Simulation summary

Task: estimate the HSE06 result for HgAl2Se2 (R-3m).
Answer: calculated bandgap 0.60 eV

Task: estimate the a photodiode's simulation (drift-diffusion, with HSE06's gap and AMSET on r2SCAN's bands) result for Zn4Ge3Se10 (I-42d).
Answer: photodiode cut-off frequency 22.40 GHz, bandwidth-efficiency product (BEP) 21.45 GHz, saturation photocurrent density 4602.2 A/cm² and QE at 470 nm 96 %

Q: What does r²SCAN give for a (021) slab of CdGaAlSiAs4 (P2221) (remark: may be polar)?
A: The surface formation energy is 0.71 J m⁻².

Q: What does r²SCAN give for V6SiC3 (P21/m)?
A: The ΔEf is -0.55 eV per atom.